First-principles data

compound  symmetry  case  theory  remark  result
ScPdZn4  F-43m  neutral Sc vacancy, 24-atom cell  MVS  doubtful  near-Fermi-level density of states (DOS, window half-width ≈ 0.4 eV) 0.419 states/eV per atom
tetragonal Fe₂CaSi₂  #139  -  DFT-r2SCAN  -  near-Fermi-level density of states (DOS, window half-width ≈ 0.4 eV) 0.506 states/eV per atom; near-EF spin polarization 13.65 %; largest local spin magnetic moment μ_spin 2.260 Bohr magnetons
monoclinic Mn₂MoSi  #12  -  DFT-r2SCAN  -  near-Fermi-level density of states (DOS, window half-width ≈ 0.4 eV) 0.509 states/eV per atom; polycrystalline shear modulus in the Voigt-Reuss-Hill approximation 143.1 GPa; aggregate Young's modulus Y (VRH) 366.3 GPa; ν_VRH 0.280; longitudinal sound speed in the polycrystalline material 7.558 km/s; polycrystalline transverse sound velocity 4.181 km/s
cubic AlRu₂Nb  #225  Mo substituting for Nb, 1 in every 8 substituted  rVV10  -  near-Fermi-level density of states (DOS, window half-width ≈ 0.4 eV) 0.258 states/eV per atom
Pt12AlGa3  P-42m  -  BEEF-vdW  -  near-Fermi-level density of states (DOS, window half-width ≈ 0.4 eV) 0.548 states/eV per atom
hexagonal ZnCaSi  #194  neutral Si vacancy, supercell size: 54 atoms  DFT-HSE06  -  near-Fermi-level density of states (DOS, window half-width ≈ 0.4 eV) 0.263 states/eV per atom
hexagonal Al₃Ag₂La  #191  Zr substituting for La, 1 in every 9 substituted  r2SCAN-L  -  near-Fermi-level density of states (DOS, window half-width ≈ 0.4 eV) 0.314 states/eV per atom
CdSn3Te4  P4/mmm  Cu substituting for Sn (site 1 of 2), 1 in 12  r2SCAN+SOC  -  near-Fermi-level density of states (DOS, window half-width ≈ 0.4 eV) 0.251 states/eV per atom
hexagonal Sc₃Sb₂Te  #194  neutral Te self-interstitial, supercell size: 48 atoms  DFT-r2SCAN  -  near-Fermi-level density of states (DOS, window half-width ≈ 0.4 eV) 0.401 states/eV per atom
V7Ni  Im-3m  -  BEEF-vdW  -  near-Fermi-level density of states (DOS, window half-width ≈ 0.4 eV) 1.451 states/eV per atom
cubic Ga₂V₃N  #213  -  r2SCAN-L  -  near-Fermi-level density of states (DOS, window half-width ≈ 0.4 eV) 0.625 states/eV per atom
tetragonal RuCaB  #129  neutral Ru self-interstitial, supercell size: 24 atoms  DFT-r2SCAN  -  near-Fermi-level density of states (DOS, window half-width ≈ 0.4 eV) 0.559 states/eV per atom
orthorhombic SnScGe₂  #63  -  MVS  -  near-Fermi-level density of states (DOS, window half-width ≈ 0.4 eV) 0.437 states/eV per atom
orthorhombic Al₃Cu₂NiZrSc₂  #38  neutral interstitial C atom, supercell size: 36 atoms  DFT-HSE06  -  near-Fermi-level density of states (DOS, window half-width ≈ 0.4 eV) 0.438 states/eV per atom
InGa4As2Sb3  R3m  P substituting for Sb (site 3 of 3), 1 in 9  DFT-HSE06  -  near-Fermi-level density of states (DOS, window half-width ≈ 0.4 eV) 0.018 states/eV per atom
AlB2-type yttrium disilicide  -  -  r2SCAN+rVV10  -  near-Fermi-level density of states (DOS, window half-width ≈ 0.4 eV) 0.508 states/eV per atom